Calculated properties

FeMn₂PtZn₄ (Pmmm, no. 47) (uniaxial strain ∥ [100]: +2%) was studied in PBEsol, where its magnetization M equals 1.1 μ_B/atom.